Calculated properties

formula  space group  theory  remark  relative total energy (P-3m1 phase taken as zero) [meV atom⁻¹]
La2O3 (lanthanum(III) oxide)  R-3c  r2SCAN meta-GGA  -  50.62
GeP (germanium monophosphide)  R-3m  DFT-LDA  doubtful: it includes the strain energy of another functional's geometry  17.69
Sc3C2  R-3m  WC  doubtful: it includes the strain energy of another functional's geometry  8.18